Computed values

compound & space group & system & theory & remark & result \\
\hline
cubic magnesium peroxide & - & -4.5% biaxial strain in the (001) plane, other dimensions held & SevenNet-0 (machine-learned potential) & - & lowest ω$_{opt}$(Γ) (< 0 if imaginary) 143.6 cm^-1 \\
SC16 gallium arsenide & - & +1% uniaxial strain along [001] & GFN1-xTB (tight binding) & - & lowest ω$_{opt}$(Γ) (< 0 if imaginary) 52.05 cm^-1 \\
PdTeO$_3$ & P2$_1$/m & +1% biaxial strain in the (001) plane & rVV10 & - & lowest ω$_{opt}$(Γ) (< 0 if imaginary) 86.49 cm^-1 \\
Cd4Mg2STe5 & P3m1 & - & r2SCAN & - & lowest ω$_{opt}$(Γ) (< 0 if imaginary) 19.49 cm^-1 \\
Zn$_2$NiCu & P4/mmm & - & PBEsol & - & lowest ω$_{opt}$(Γ) (< 0 if imaginary) 132.2 cm^-1 \\
RuGe$_2$ & C2/m & +0.5% uniaxial strain along [100] & PET-MAD-S 1.6 (machine-learned potential) & - & lowest ω$_{opt}$(Γ) (< 0 if imaginary) 103.8 cm^-1 \\
KCsAsH & P3m1 & on the lattice of CsKPH & MACE-MPA-0 (machine-learned potential) & - & lowest ω$_{opt}$(Γ) (< 0 if imaginary) 40.48 cm^-1 \\
Ta$_2$AlLaO$_8$ & Cmmm & - & PBEsol & - & lowest ω$_{opt}$(Γ) (< 0 if imaginary) -214.5 cm^-1; mean electronic dielectric constant ε$_∞$ 4.874; isotropically averaged refractive index n(λ → ∞) 2.208 \\
zinc oxide (ZnO) & P3m1 & - & PET-MAD-S 1.6 (machine-learned potential) & - & lowest ω$_{opt}$(Γ) (< 0 if imaginary) 57.15 cm^-1 \\
HgCd$_2$Sn$_3$Te$_6$ & P3m1 & - & PET-MAD-S 1.6 (machine-learned potential) & - & lowest ω$_{opt}$(Γ) (< 0 if imaginary) -26.07 cm^-1 \\
Al$_2$Co$_3$Ge & Cmmm & - & PBEsol & - & lowest ω$_{opt}$(Γ) (< 0 if imaginary) 136.4 cm^-1 \\
CdNaP & P6$_3$/mmc & - & PBEsol & - & lowest ω$_{opt}$(Γ) (< 0 if imaginary) -47.09 cm^-1 \\
WGe & P2$_1$3 & - & MACE-MPA-0 (machine-learned potential) & - & lowest ω$_{opt}$(Γ) (< 0 if imaginary) 42.39 cm^-1 \\
Cd2Br3Cl3 & C2 & at 0.5 GPa & PBEsol & - & lowest ω$_{opt}$(Γ) (< 0 if imaginary) 33.52 cm^-1; mean electronic dielectric constant ε$_∞$ 3.775; isotropically averaged refractive index n(λ → ∞) 1.943 \\
wurtzite CdO & P63mc & - & PBEsol & - & lowest ω$_{opt}$(Γ) (< 0 if imaginary) 54.56 cm^-1 \\
MgZn2S3 & Cmc21 & - & r2SCAN & - & lowest ω$_{opt}$(Γ) (< 0 if imaginary) 64.96 cm^-1; average lattice thermal conductivity at 300 K 15.08 W m⁻¹ K⁻¹; average κ$_L$ at 300 K (isotopically pure) 15.64 W m⁻¹ K⁻¹ \\
CuNO3 & R-3c & - & SevenNet-l3i5 (machine-learned potential) & - & lowest ω$_{opt}$(Γ) (< 0 if imaginary) -56.42 cm^-1 \\
rhombohedral antimony & R$\bar{3}$m & +1% biaxial strain in the (11-20) plane & SevenNet-l3i5 (machine-learned potential) & - & lowest ω$_{opt}$(Γ) (< 0 if imaginary) 94.64 cm^-1 \\
BiTl$_2$OF$_5$ & I4mm & - & PBEsol & - & lowest ω$_{opt}$(Γ) (< 0 if imaginary) -43.89 cm^-1; mean electronic dielectric constant ε$_∞$ 3.234; isotropically averaged refractive index n(λ → ∞) 1.798 \\
SnMg$_3$K$_2$P$_4$ & C222 & - & r2SCAN & - & lowest ω$_{opt}$(Γ) (< 0 if imaginary) 51.44 cm^-1; average lattice thermal conductivity at 300 K 1.494 W m⁻¹ K⁻¹; average κ$_L$ at 300 K (isotopically pure) 1.515 W m⁻¹ K⁻¹ \\
VTi$_3$CN$_3$ & R3m & - & PET-MAD-S 1.6 (machine-learned potential) & - & lowest ω$_{opt}$(Γ) (< 0 if imaginary) 144.9 cm^-1 \\
ScHfZnSn & P4mm & - & PBEsol & - & lowest ω$_{opt}$(Γ) (< 0 if imaginary) 80.83 cm^-1; phonon-limited basal-plane resistivity at 300 K 58.03 μΩ cm; phonon contribution to the c-axis resistivity at 300 K 116.6 μΩ cm; λ 0.848; electron mean free path at 300 K 2.185 nm \\
Al$_3$PtRhRu & Amm2 & +3% biaxial strain in the (001) plane & PBEsol & - & lowest ω$_{opt}$(Γ) (< 0 if imaginary) 103.8 cm^-1 \\
VSn$_2$S$_3$Se$_3$ & P3m1 & at 1 GPa & r2SCAN+rVV10 & doubtful: the run may have ended in a false, metastable or unconverged electronic or spin state & lowest ω$_{opt}$(Γ) (< 0 if imaginary) -204.7 cm^-1 \\